Computed values

P4TaVW2 (P-6m2) was studied in PET-OMat-S (machine-learned potential), where its elastic modulus C44 equals 184.2 GPa, its isotropic Poisson ratio (VRH) equals 0.228, its polycrystalline longitudinal elastic wave velocity vl equals 6.095 km s⁻¹, its transverse sound velocity vt of the polycrystalline aggregate equals 3.620 km s⁻¹ and its elastic Debye temperature θD equals 488.3 K.

InGa3As2Sb2 (Pm) was studied in DFT-LDA, where its ΔHf equals -0.16 eV atom⁻¹.

Within r2SCAN meta-GGA, Lu2SSe3Tl2 (P3m1) is found to have a directionally averaged hole effective mass (harmonic mean) of 0.298 m_0.

Ca3GeO5 (P-43m) was studied in BLYP (remark: without LO-TO splitting), where its highest-frequency Γ mode without LO–TO splitting equals 719 cm-1.

Within HISS, BaNNbO2 (P4mm) is found to have a calculated band gap of 3.55 eV. In the lab, BaNNbO2 (perovskite, Pm-3m) shows a band gap of 1.7 eV.

BiNa2Se4Y (P2/m) was studied in HSE06 hybrid DFT, where its a-axis lattice constant equals 7.238 angstrom, its b equals 4.158 angstrom, its cell length c equals 7.400 angstrom, its crystal density equals 5.200 g cm⁻³, its average nearest-neighbor distance ⟨dNN⟩ equals 2.928 angstrom and its β (conventional cell) equals 108.9 °.

Al6MoV (P4/mmm) was studied in r2SCAN+SOC, where its ΔHf equals -0.32 eV atom⁻¹.

Within HSE06 hybrid DFT, ordered PbGe0.75Sn0.25 (Cm) is found to have a ΔHf of 0.31 eV atom⁻¹.

CuInLaSr (F-43m) was studied in r2SCAN+SOC, where its ΔHf equals -0.26 eV atom⁻¹.

Within r2SCAN meta-GGA, Ga4BP4Sb (R3m) (at 3 GPa) is found to have an a-axis lattice constant of 3.783 angstrom, a cell length c of 46.99 angstrom, a crystal density of 4.578 g cm⁻³, an average nearest-neighbor distance ⟨dNN⟩ of 2.298 angstrom, a shortest bond length from Ga to its first coordination sphere of 2.296 angstrom and a longest Ga bond length in the first coordination shell of 2.482 angstrom.

Within DFT (PBEsol), Al2GaP3 (Immm) is found to have an elastic Debye temperature θD of 425.6 K.

Li2NaO9Ta3 (P-3m1) was studied in r2SCAN+D3(BJ)-ATM, where its calculated band gap equals 2.77 eV.